First-principles data

PET-OMat-S (machine-learned potential) predicts that Fe$_2$BiAsO$_6$ in R3, #146 (ε$_{biax}$ = +2% in the (0001) plane) has an atomic volume of 14.0 Å^3/atom.